Calculated properties

r2SCANh gives Ge4SSeTe2 (P1) (remark: doubtful: it includes the strain energy of another functional's geometry) an energy measured from that of the Pm ordering with an unlike-pair fraction of 33% of 2.159 meV atom⁻¹.
DFT (LDA) gives Cd5Hg3Te8 (Pm) (Pm order with 54% unlike pairs) an energy measured from that of the Pm ordering with an unlike-pair fraction of 33% of 0.864 meV atom⁻¹.
DFT (PBE) predicts that ordered Ga$_{0.25}$Al$_{0.75}$N (Pm) (ordering with Pm symmetry, 38% of pairs unlike) (remark: doubtful: it includes the strain energy of another functional's geometry) has an energy measured from that of the Pm ordering with an unlike-pair fraction of 33% of -0.675 meV atom⁻¹.